First-principles data

Sn substituting for Ti at the (113) twin boundary in C54 TiSi2 (1.4 solute atoms per nm², with a the shortest axis and c the longest) was studied in RPBE (remark: not checked against measurements), where its segregation energy from the same sort of site in bulk TiSi2 (negative if bound) (most stable site) equals -1.88 eV.